Rb2InBiBr6 (space group R3), barium-on-rubidium substitution (site 1 of 2), substituted fraction x = 1/6 by HSE => total spin magnetic moment of the cell 1 Bohr magnetons, largest local magnetic moment (spin contribution) 0.395 Bohr magnetons
NpOI (space group P4/nmm) by rVV10 => largest local magnetic moment (spin contribution) 3.313 Bohr magnetons
WMo2Se3Te3, 2D sheet by mTASK (remark: doubtful) => CBM depth below vacuum 3.17 eV
tetragonal CsAgCl2(001) surface, 9.7 Å thick film by r2SCAN+D4 (remark: doubtful: it includes the strain energy of another functional's geometry) => surface energy γ 0.13 J/m^2
LaPdHg (space group P-62m) by HSE => calculated band gap 0.00 eV
Mo2Ru3Ni(11-20) surface (space group P-6m2), 6.8 Å thick film by GGA-PBEsol => surface energy γ 2.89 J/m^2
Mg2Sc6CO (space group Fm-3m), cadmium-on-magnesium substitution, substituted fraction x = 1/6 by DFT-LDA => electronic DOS in a window of about ±0.4 eV centered on the Fermi energy 0.956 states/eV per atom
Cs3TaO4(100) surface (space group I-42m), 9.2 Å thick film by r2SCAN+D3(BJ)-ATM => calculated band gap 2.96 eV
MgCdZn4O6 (space group C2/m) by HLE16 => direction-averaged hole mass m_h (harmonic mean) 1.337 m0
tetragonal strontium hafnate, cadmium-on-hafnium substitution, substituted fraction x = 1/6 by mTASK => total spin magnetic moment of the cell 2.022 Bohr magnetons, largest local magnetic moment (spin contribution) 0.339 Bohr magnetons
alpha-zirconium nitride chloride (space group Pmmn), 2D sheet, 2-layer by r2SCAN+D3(BJ) => ionization potential (IP) 6.76 eV
Rh3Ni(110) surface (space group Pmmm), 4.3 Å thick film by HSEsol => electronic DOS in a window of about ±0.2 eV centered on the Fermi energy 0.509 states/eV per atom, spin polarization around the Fermi energy -47.35 %, largest local magnetic moment (spin contribution) 1.339 Bohr magnetons
HfTa2C2 (space group Immm) by PET-OMAD-S (machine-learned potential) => lowest optical-branch frequency at the BZ center (negative for an imaginary mode) 140.9 cm⁻¹
Sc2Sb2Se3Te3 (space group Cm), sheet, 2 layers by DFT-LDA (remark: doubtful) => CBM depth below vacuum 4.23 eV
Ga2AlNAs2 (space group Cm), (010) surface, 3.7 Å film by r2SCAN+SOC (remark: doubtful: it includes the strain energy of another functional's geometry) => surface energy γ 0.51 J/m^2
MgGa2SiN4 (space group I-42m), indium-on-gallium substitution, substituted fraction x = 1/10 by HSE => ΔE_sub 1.54 eV
Rh3Pt5 (space group C2), neutral platinum vacancy (next to 8 Pt and 4 Rh), rhodium-rich, 32 atoms/cell by TM (remark: doubtful: it includes the strain energy of another functional's geometry) => defect formation energy 1.64 eV
stannite Cu2CdSnTe4, selenium-on-cadmium substitution, substituted fraction x = 1/4 by B3LYP => calculated widest band gap in the vicinity of the Fermi level 0.974 eV, calculated E_LUMO − E_HOMO 0.974 eV
Zr5TaN6 (space group Pm), S substituting for N (next to 1 Ta and 5 Zr), 1 in 12 by HSE => electronic DOS in a window of about ±0.4 eV centered on the Fermi energy 0.280 states/eV per atom
Fe3Pt(100) surface (space group I4/mmm), 7.3 Å thick film by HISS => calculated band gap 0.00 eV
La2Pd3Pt9Sb2 (space group I4/mmm) by r²SCAN => calculated band gap 0.00 eV
Ba4TeSe3S4 (space group Cm) by rev-vdW-DF2 => formation energy from the elements -1.47 eV atom⁻¹
BaCa2P2 (space group P-3m1) by HSEsol => calculated widest band gap in the vicinity of the Fermi level 2.138 eV, calculated E_LUMO − E_HOMO 2.138 eV
La4N2O(11-20) surface (space group R-3m), 7.2 Å thick film by vdW-DF-cx => work function φ 1.25 eV